Computed values

With DFT-PBEsol, we obtain for orthorhombic Cu2SiSe3 (space group Imm2) an elastic-constant Debye temperature TD of 289.9 K. Calculations on hexagonal Mg3ZnO4 (space group P-6m2) (external pressure of 1.5 GPa) with TASK yield a calculated smallest valence-to-conduction band gap at the same k-point of 4.503 eV.